## bare amorphous InGaZnO4, surface Zn atom (bonded to 3 O, and to F of the adsorbate; 1.7 Å below the adsorbate-free surface's top heavy atom) beside intact adsorbed SiF4, coverage 0.86 per nm²
r2SCAN+rVV10 results
remark: one small patch, and a learned potential made the glass
shortest Zn–O bond length: 1.91 Å
distance from Zn to its farthest bonded O neighbor: 2.02 Å
Zn–F(ads) bond length: 1.99 Å